Computed values

1. β-Ga2O3 in C2/m, #12, Be_Ga, 4i Wyckoff site, 4 O neighbours, mean distance 1.85 Å: hybrid DFT (HSE06) (remark: not checked against measurements) minimum stable charge state -1 e
2. monoclinic HfO2 in P21/c, interstitial Mn: DD-RSH-CAM (remark: a lower state may be missing; this method missed its lab check) minimum stable charge state -1 e